- near-interfacial oxygen vacancy in the Al2O3/Al0.25Ga0.75N(0001) system, 0.8 Å into the amorphous Al2O3 from interface 1, the Ga face, (0001), of Al0.25Ga0.75N against Al2O3, total charge 0, reaction: the O vacancy + H2 → 2 H on its cations: RPBE (remark: one path at one site in one model; an end point may not be fully relaxed; not checked against measurements) ΔE_IS vs. neutral site + H2(g) 1.37 eV
- Co single atom on pristine 1T-phase PtS2 monolayer, free-standing: rev-vdW-DF2 on r2SCAN+rVV10 geometries (remark: not checked against measurements; a trap on the path costs more to leave) out-of-plane migration barrier through the layer from the landing site 1.48 eV
- diamond cubic Si in Fd-3m, S on Si's site, charge +2, no free-carrier scattering, 1e20 defects/cm³: PBEsol (partly with r2SCAN force constants) + T-matrix and Boltzmann transport (remark: the same calculation in r2SCAN missed its lab check on dopants that give free carriers; from a small supercell, whose images affect the defect strongly) phonon thermal conductivity k_ph at 300 K for a Casimir length of 20 nm 13.3 W m-1 K-1, phonon thermal conductivity k_ph at 300 K for a Casimir length of 100 nm 28.6 W m-1 K-1, phonon thermal conductivity k_ph at 300 K for a Casimir length of 1000 nm 55.0 W m-1 K-1
- TiN in Fm-3m, in tension along [221], other stresses relaxed: RPBE (remark: not checked against measurements; in r2SCAN an instability sets in before the peak) ε_eng at peak tensile stress 30 %
- boron-doped wurtzite AlN (8.33% of cation sites), (0001) film at -2% biaxial strain, one quasi-random Al44B4N48 cell: PBEsol (remark: not checked against measurements) open-circuit longitudinal sound velocity along the c axis 11.34 km/s
- clean NiSi(010) surface (indexed in Pnma with b as the shortest axis), surface Si atom (bonded to 4 Ni and Si, and to N of the adsorbate; level with the adsorbate-free surface's top heavy atom) beside intact adsorbed HNEtMe, coverage 0.89 per nm²: r2SCAN+rVV10 (remark: the thin slab distorts; the surface is metastable, as it has a lower form) minimum Si–Ni bond length 2.24 angstrom, maximum Si–Ni bond length 2.41 angstrom, length of the Si–Si bond 2.47 angstrom, Si–N bond length to the adsorbate 1.95 angstrom
- α-GaN, Pt dopant on a Ga site, net spin 2 μB at charge -1 and 1 μB at charge -2: HISS mass-weighted lattice relaxation ΔQ between the -1 and -2 charge states 5.09 amu^½ Å, ΔR_max between charge states -1 and -2 0.35 angstrom
- bixbyite In2O3 in Ia-3, Ti on In's site next to interstitial O, in its lowest form at each charge: r²SCAN (remark: one charge would lose its carrier to a band; not checked against measurements) ε(+2/+1) − E_v -0.19 eV, pressure coefficient of the (+2/+1) charge transition level with respect to the valence band edge -20 meV/GPa, ∂(E_CBM − ε(+2/+1))/∂P 54 meV/GPa
- gas-phase ion-pair formation e⁻ + CH2C≡CH → CHCCH⁺ + H⁻ + e⁻, parent molecule: propargyl radical: B2GP-PLYP-D3(BJ)//ωB97X-D3(BJ) (remark: not checked against measurements) thermochemical threshold E_th(0 K) 12.46 eV
- interstitial O at the coincidence interface of B20 CoSi(001) with two sheets of graphene, one solute atom per 0.77 nm², matched at 4:15 surface cells, rotated by 15°, graphene strained by 0.8% and -3%: r2SCAN+rVV10 (remark: the same calculation in r2SCAN missed its lab check; an idealized interface, with no sites tried inside the graphene; may not be fully relaxed; the host has moments that may be an artifact; the interface was relaxed in a higher electronic state) Rice-Wang strengthening potency per solute atom for solute remaining on graphene after fracture (negative for an embrittler) 3.83 eV, change in the work of separation per area (solute on the graphene fracture surface) 0.80 J/m²
- Li2CuSn in F-43m, r2SCAN structure: HSE06 + Boltzmann transport with a constant mean free path (remark: not checked against measurements) transverse Lorentz-force magnetoresistance Δρ/ρ (mean over three axes, B × MFP = 100 T nm) 0.56 %, transverse Lorentz-force magnetoresistance Δρ/ρ (mean over three axes, B × MFP = 1000 T nm) 20 %, three-axis-averaged longitudinal orbital magnetoresistance at Bλ = 100 T·nm 0.46 %, three-axis-averaged longitudinal orbital magnetoresistance at Bλ = 1000 T·nm 16 %
- In-Zn-O in the amorphous phase (In:Zn at. ratio 2:1), In atom (neighbours O at 2.05, 2.12, 2.18, 2.29, 2.31 and 2.54 Å; nearest metal In at 3.23 Å; 4.47 Å from the defect) at an O vacancy (charge +1; the missing O was bonded to 4 In; nearest metals In at 1.7 Å, In at 2.4 Å, In at 2.5 Å, In at 2.8 Å and Zn at 3.6 Å): r²SCAN (remark: not checked against measurements; a learned potential made the glass; it may ionize in a larger cell; this method's Ga and In couplings were 30 to 70% too small in two measured radicals; the isotropic part lacks core polarization; this form is never the stable one in HSE06) A_iso(¹¹⁵In) 59.4 MHz, ¹¹⁵In hyperfine coupling tensor principal component (smallest in magnitude) 58.1 MHz, ¹¹⁵In hyperfine interaction along the principal axis of second-strongest coupling 58.7 MHz, principal ¹¹⁵In hyperfine coupling constant of greatest magnitude 61.5 MHz